DFT results

formula  space group  case  measured  theory  IP [eV]
tetragonal KInTe₂  No. 140  (100) slab  -  r2SCAN+rVV10  5.63
trigonal Ca₂MnF₆  No. 164  (0001) slab  -  r2SCAN  5.76
Ca2CoIrO6  P21/c  (010) surface  -  r2SCAN  5.31
monoclinic LiSi₂P₃  No. 9  (010) slab  -  r2SCAN  4.99
downeyite (SeO₂)  -  (201) slab  -  r2SCAN  7.85
wurtzite CdTe  P63mc  (11-20) surface  CdTe (F-43m): ionisation energy 5.9 eV (photoemission threshold)  r2SCAN  5.57
tetragonal NaCaYCdF₈  No. 119  (112) slab  -  r2SCAN  8.55
monoclinic YZrF₇  No. 4  (001) slab  -  r2SCAN  10.45
orthorhombic BaCaSn  No. 62  (101) slab  -  r2SCAN+rVV10  2.63
tetragonal PtS  No. 131  (101) slab  -  r2SCAN  5.67
scheelite-type BaWO₄  -  (001) slab  -  r2SCAN  7.20
monoclinic Si(PO₄)(OH)  No. 14  (111̄) slab  -  r2SCAN+rVV10  7.35
orthorhombic Si₂(CN₂)N₂  No. 41  (100) slab  -  r2SCAN+rVV10  6.80
tetragonal CaBeO₂  No. 122  (110) slab  -  r2SCAN  4.70
triclinic Ag₂I₃Br  No. 2  (010) slab  -  r2SCAN+rVV10  6.27
orthorhombic Pb₅ZrTi₄O₁₅  No. 35  (150) slab  -  r2SCAN+rVV10  5.67